Calculated properties

formula, space group, method, remark, energy of formation [eV/atom]
tin platinum sulfide (Sn2PtS6), "C2/m, #12", rev-vdW-DF2, doubtful: it includes the strain energy of another functional's geometry, -0.5
W2Mo2GeSi7, "P4mm, #99", MACE-MPA-0 (machine-learned potential), -, -0.4